Calculated properties

compound  space group  case  theory  remark  p-orbital spin population in the atom's PAW sphere [electrons]
wurtzite GaN  P63mc  In on Ga's site next to Mn on Ga's site, charge +1, spin 3/2, about C1 symmetry, nucleus: N with 1 Mn at 1.88 Å and 3 Ga at 1.99 to 2.01 Å, 1.88 Å from the atom with the most spin  HSE06  -  -0.081
β-gallium oxide  C2/m  complex formed by a Ge dopant on a Ga site and a Fe dopant on a Ga site (GeGa–FeGa), charge 0, spin 2, on the Ga site with 4 O at a mean 1.84 Å and the Ga site with 6 O at a mean 2.00 Å, about C1 symmetry, nucleus: O with 2 Ga at 1.81 Å and 1 Fe at 2.00 Å, 2.0 Å from the atom with the most spin  HSE06  -  0.031
rutile germanium dioxide  -  Fe dopant on a Ge site (FeGe), charge +1, spin 3/2, about D2h symmetry, nucleus: O with 3 Ge at 1.87 to 1.90 Å, 3.44 Å from the atom with the most spin, mean of 4 alike  HSE06  -  0.007
low quartz (silica)  -  complex formed by interstitial Cu and a Zr dopant on a Si site (Cu_i–Zr_Si), charge 0, spin 1/2, about C1 symmetry, nucleus: O with 1 Si at 1.59 Å and 1 Zr at 2.00 Å, 2.44 Å from the atom with the most spin  HSE06  this charge is never the stable one  0.069
monoclinic ZrO2  P21/c  Sc on Zr's site next to Ta on Zr's site, charge +1, spin 1/2, about C1 symmetry, nucleus: O with 3 Zr at 2.06 to 2.16 Å, 2.75 Å from the atom with the most spin  HSE06  -  0.031
zinc-blende GaAs  F-43m  O on As's site next to Si on Ga's site, charge +1, spin 1/2, about C1 symmetry, nucleus: O with 1 Si at 1.62 Å and 1 Ga at 1.98 Å, part of the defect, 3.08 Å from the atom with the most spin  HSE06  this charge is never the stable one  0.021
α-Al2O3  R-3c  Hg on Al's site, charge 0, spin 1/2, about C1 symmetry, nucleus: O with 3 Al at 1.87 to 2.02 Å and 1 Hg at 2.20 Å, with the most spin  HSE06  -  0.219
HfZrO4  Pc  Ta on Hf's site next to Y on Zr's site, polar orthorhombic phase, Hf and Zr in alternate (001) planes, charge +1, spin 1/2, about C1 symmetry, nucleus: O with 2 Hf at 2.11 to 2.16 Å, 1 Y at 2.38 Å and 1 O at 2.39 Å, with the most spin  HSE06  a lower, rearranged state exists  0.556